Calculated properties

[TPSS] Ag4CuInSn2 (space group Pm): density of states within about 0.2 eV of the Fermi energy = 0.301 states/eV per atom
[DFT (LDA)] tetragonal GaTi (space group P4/mmm), lattice parameters set to MnGa values: density of states within about 0.2 eV of the Fermi energy = 0.563 states/eV per atom, mean Fermi speed = 4.950 10⁵ m/s
[SCAN] tetragonal SnHgLiSb2 (space group P-4m2): density of states within about 0.2 eV of the Fermi energy = 0.306 states/eV per atom
[DFT-r2SCAN] tetragonal Ga2AsBi (space group P-4m2), lattice parameters set to In2AsBi values: density of states within about 0.2 eV of the Fermi energy = 0.453 states/eV per atom, mean Fermi speed = 8.680 10⁵ m/s
[rev-vdW-DF2] rhombohedral Ga3InAs2Sb2 (space group R3m) (remark: doubtful): density of states within about 0.2 eV of the Fermi energy = 0.039 states/eV per atom
[DFT-PBE] orthorhombic SrRuO3 (monostrontium ruthenate) (space group Imma), +1.5% (001) biaxial strain, out-of-plane dimension fixed: density of states within about 0.2 eV of the Fermi energy = 0.385 states/eV per atom, spin polarization around the Fermi energy = -60.57 %, largest on-site spin moment = 1.087 μ_B, energy relative to the unstrained structure = 6.145 meV/atom, mean in-plane normal stress in the tension-positive convention = 5.117 GPa [experiment: unstrained SrRuO3 (perovskite, Pnma): ordered moment = 1.4 μB (for Ru, neutron diffraction)]
[rev-vdW-DF2] AgP2VSe6 (space group C2) (remark: doubtful: the average over energy may be far from the value at the Fermi level itself, and can even change the other way): density of states within about 0.2 eV of the Fermi energy = 0.495 states/eV per atom
[DFT (LDA)] η-Cu2In (space group P63/mmc), at 5 GPa: density of states within about 0.2 eV of the Fermi energy = 0.187 states/eV per atom